AMSET without the carriers' screening of phonons (r2SCAN's bands fitted to HSE06's, with spin-orbit coupling) predicts that BiInNi2Th2 (I-42d) (temperature: 900, bands: hse06, carriers: electrons, doping: 19) has an n-type Seebeck coefficient S (10¹⁹ cm⁻³, 900 K, AMSET) of -79 uV/K, a maximum n-type power factor at 900 K (AMSET) of 167.2 μW/(cm K²), an AMSET power factor at 900 K and optimal electron doping along the most favourable axis of 178.1 μW/(cm K²), a thermoelectric power factor (PF) anisotropy ratio, best/worst axis, with electron doping optimised for the best axis (AMSET, T = 900 K) of 1.3 and a maximum n-type thermoelectric figure of merit at 900 K for an assumed κL of 1.11. AMSET without the carriers' screening of phonons (r2SCAN's bands fitted to HSE06's, with spin-orbit coupling) predicts that ordered SnTe0.25Se0.75 (Pm) (temperature: 900, bands: hse06, carriers: electrons, doping: 19) has an n-type Seebeck coefficient S (10¹⁹ cm⁻³, 900 K, AMSET) of -430 uV/K, a maximum n-type power factor at 900 K (AMSET) of 51.3 μW/(cm K²), an AMSET power factor at 900 K and optimal electron doping along the most favourable axis of 96.2 μW/(cm K²), a thermoelectric power factor (PF) anisotropy ratio, best/worst axis, with electron doping optimised for the best axis (AMSET, T = 900 K) of 4.2 and a maximum n-type thermoelectric figure of merit at 900 K for an assumed κL of 1.69.